{"compound": "Hf4PbGeAs6", "space_group": "I-42m", "method": "r²SCAN", "electronic density of states near the Fermi level (within about 0.4 eV) [states/eV per atom]": 0.380}
{"compound": "CsKPdC2", "space_group": "P3m1", "method": "HSE", "atomic volume [Å³/atom]": 27.4}
{"compound": "Nb3Co2Cu", "space_group": "P-3m1", "system": "-2% uniaxial strain along [11-20]", "method": "r²SCAN", "atomic volume [Å³/atom]": 14.1}
{"compound": "chalcopyrite MgSiAs2", "method": "LDA", "atomic volume [Å³/atom]": 22.7}
{"compound": "ZrSn2", "space_group": "I4/mcm", "method": "r²SCAN", "remark": "without LO-TO splitting", "top zone-centre optical mode [1/cm]": 244}
{"compound": "Cu2MoBr6", "space_group": "R-3", "system": "-2.4% biaxial strain in the (0001) plane", "method": "HSE06+D3(BJ)", "net magnetization [μ_B/atom]": 0.22}
{"compound": "Si7C", "space_group": "Pmm2", "system": "on the lattice of Ge7C", "method": "GGA-PBEsol", "remark": "without LO-TO splitting", "top zone-centre optical mode [1/cm]": 612}
{"compound": "NaLiAu2Pb2Te4", "space_group": "P2, #3", "method": "r²SCAN", "average nearest-neighbor distance around Na (CN = 8) [angstrom]": 3.288, "average nearest-neighbor distance around Li (CN = 8) [angstrom]": 3.040}